Computed values

formula  space group  case  theory  remark  E_ZPL (electron capture, initial charge +1) [eV]  reorganization energy for electron capture by the q = +1 defect [eV]  average vibrational quantum for electron capture by a centre of charge +1 [meV]  classical NMP barrier (e⁻ capture, initial charge state +1) [eV]
Hg2GeO4  Fddd, #70  native oxygen interstitial  r2SCAN+rVV10 with HSE06 band edges  further charges may be stable  1.45  1.13  61  0.02